DFT results

CsLiZnTe2 (No. 119) by LDA -> V/N 28.2 Å3/atom
C22H18B2 (No. 14) by r2SCAN+D4 (remark: doubtful) -> electron band mass 2.04 m_e